First-principles data

CaLiPb [I4/mmm, no. 139] was studied in HSE06, where its bulk modulus equals 27 GPa.
Within HSEsol, Ti6ZnAl [Pm-3, no. 200] is found to have a bulk modulus of 125 GPa.
In2Ga2N3Sb [Amm2, no. 38] was studied in PET-MAD-S 1.6 (machine-learned potential), where its bulk modulus equals 89 GPa.
Within PET-OMAD-S+D3(BJ) (machine-learned potential), ZrTi2Se3H3I3 [Cm] is found to have a bulk modulus of 55 GPa.
Hf2FeCu [Fm-3m, no. 225] was studied in PBEsol, where its bulk modulus equals 160 GPa.
Within PET-MAD-S 1.6 (machine-learned potential), LiAgAl2S4 [I-4, no. 82] is found to have a bulk modulus of 54 GPa.
Within vdW-DF2, WGeSi [P4/mmm, no. 123] is found to have a bulk modulus of 144 GPa.
Within PET-OMat-S (machine-learned potential), Sn2Pb2CGe3 [Pmm2] is found to have a bulk modulus of 48 GPa.
RuRh3Al4 [Pmmm] was studied in HSE06, where its bulk modulus equals 222 GPa.
Within PBEsol, ordered ZrW0.5Mo1.5 [R-3m, no. 166] is found to have a bulk modulus of 210 GPa.
Within LC-ωPBE, Tl2SBr5Cl [I4mm] is found to have a bulk modulus of 15 GPa.
Cu2Ga2Sn [P-3m1, no. 164] was studied in PBEsol, where its bulk modulus equals 82 GPa.
NaLiCdTiO4 [I-4, no. 82] was studied in SevenNet-l3i5+D3(BJ) (machine-learned potential), where its bulk modulus equals 69 GPa.
Within SevenNet-0 (machine-learned potential), Pd4CuGaAs [P4/mmm] is found to have a bulk modulus of 141 GPa.
ordered Sn0.5Ge0.4Si0.1 [I-4, no. 82] was studied in MACE-MPA-0 (machine-learned potential), where its bulk modulus equals 56 GPa.
Within PET-OMAD-S (machine-learned potential), ordered La2S2Te0.5Se0.5 [C2/m, no. 12] is found to have a bulk modulus of 40 GPa.
Ag2PtF6 [R-3, no. 148] was studied in LDA (remark: doubtful: it relaxed to a cell whose proportions differ from the given one's by over 8%), where its bulk modulus equals 50 GPa.
LaY2Al9 [R-3m, no. 166] was studied in SevenNet-l3i5 (machine-learned potential), where its bulk modulus equals 71 GPa.
TaNb5N6 [R32] was studied in PBEsol, where its bulk modulus equals 342 GPa.
cubic TiS2 was studied in PET-OMAD-S (machine-learned potential), where its bulk modulus equals 49 GPa. In experiments on TiS2 (P-3m1), the bulk modulus is 45.9 GPa.
Within PBEsol, Ag2HgSnSe2Te2 [Fmm2, no. 42] is found to have a bulk modulus of 48 GPa.
YGa4ScN6 [P3m1] was studied in SevenNet-l3i5 (machine-learned potential) (remark: doubtful: the cell is unstable against strain in DFT), where its bulk modulus equals 154 GPa.
ordered Hg0.5Zn0.5SnP2 [I-4, no. 82] was studied in PET-OMAD-S (machine-learned potential), where its bulk modulus equals 68 GPa.
Within PBEsol, Hf2CN4 [P-3m1, no. 164] is found to have a bulk modulus of 177 GPa.